Within HSE06, a (100)-oriented CSi7 surface [#12] (11.2 Å thick film) is found to have a density of states within about 0.2 eV of the Fermi level of 0.262 states/eV per atom.
Within BLYP+U, lutetium vanadium bismuth oxide (Lu2VBiO8) [#82] (remark: doubtful) is found to have a mean electron effective mass of 5.35 electron masses.
A (001) slab of calcium bismuth oxide (CaBi2O4) [#12] (6.1 Å thick film) was studied in HSE03, where its ionization potential equals 6.1 eV.
The (100) surface of ScTiTaO6 [P42nm] (7.1 Å film) was studied in LDA+U, where its ionization potential equals 7.8 eV.
A (10-10) slab of Ag5Cu4 intermetallic [#157] (8.3 Å thick film) was studied in r2SCAN, where its work function equals 4.2 eV.
A neutral hydrogen interstitial (H_i) in yttrium germanide (Y5Ge3) [#69] (yttrium-rich, 32 atoms/cell) was studied in HSE06 (remark: doubtful: it includes the strain energy of another functional's geometry), where its formation energy equals -1.1 eV.
Ni substituting for Se (site 1 of 3) in HfSe3 [P21/m] (1 in 24) was studied in HSE06, where its computed widest gap near the Fermi level equals 0.702 eV and its computed gap between filled and empty levels equals 0.702 eV. As measured, undoped HfSe3 (ZrSe3 type, P21/m) has an optical gap of 1.02 eV (diffuse reflectance spectroscopy).
The (010) surface of Y2S2Se [Immm] (10.7 Å film) was studied in HSEsol (remark: doubtful: it includes the strain energy of another functional's geometry), where its surface energy equals 0.5 J/m².
The (100) surface of SrNi2Ga2 [P4/nmm] (4.2 Å film) was studied in PBEsol+DMFT, where its largest lasting moment of a d shell in the paramagnet equals 0.062 μB, its largest instantaneous moment of a d shell equals 0.971 μB and its mass enhancement of the quasiparticles equals 1.245.
a (010)-oriented Cd5SSe2Te2 surface [#8] (8.8 Å thick film) was studied in r²SCAN+D4, where its electron affinity equals 4.0 eV.
Within r2SCAN, Hf3TiMo2C4N2 [#5] is found to have a density of 10.52 g/cm³, a mean distance to the nearest neighbour of 2.167 Å, a lattice constant a of 5.422 Å, a lattice constant b of 9.634 Å, a lattice constant c of 5.421 Å and a β of the conventional cell of 108.4 °.
Lu substituting for La in LaCo4B4 [P42/n] (1 in 4) was studied in HSE06, where its substitution energy equals -0.7 eV.